Computed values

monoclinic Tl3La2TmS6 (space group C2/m, No. 12) by r²SCAN+rVV10 -> hole effective mass mh* normal to the (001) plane 0.25 m_e, a-axis hole effective mass 0.61 m_e, hole effective mass along [010] 0.62 m_e
triclinic Cd3Bi2Br2 (space group P-1, No. 2) by r²SCAN+rVV10 -> bismuth electric field gradient (Vzz) 41.8 ×10²¹ V/m², Bi quadrupolar asymmetry parameter ηQ 0.95, magnitude of the Bi quadrupole coupling constant 427 MHz, highest NQR transition frequency for Bi 65.7 MHz, bromine electric field gradient (Vzz) -19.2 ×10²¹ V/m², Br quadrupolar asymmetry parameter ηQ 0.43
hexagonal AgZn3Al3 (space group P6_3/m, No. 176) by r²SCAN (remark: elastically unstable) -> elastic modulus c11 121 GPa, elastic modulus c12 86.4 GPa, elastic modulus c13 72.6 GPa, elastic modulus c33 94.9 GPa, elastic modulus c44 -3.6 GPa
monoclinic K3YTh2S6 (space group C2/m, No. 12) by r²SCAN+rVV10 -> volume per atom 26 Å^3/atom
K2Ni2NpSe4 (space group C2/m) by r²SCAN -> on-site magnetic moment m_Ni -1.09 Bohr magnetons, on-site magnetic moment m_Np 3.47 Bohr magnetons
tetragonal La2Au3InGe4 (space group P-4m2, No. 115) by r²SCAN -> average Bader charge of La 1.61 e, average Bader charge of Au -0.98 e, average Bader charge of In 0.25 e, average Bader charge of Ge -0.14 e
MnFeGe (space group Pmmn) by r²SCAN -> nearest-neighbour Fe–Ge distance 2.46 angstrom, nearest-neighbour Mn–Ge distance 2.54 angstrom
trigonal Y2CI2 (space group P-3m1, No. 164) by r²SCAN+rVV10 -> K0 39 GPa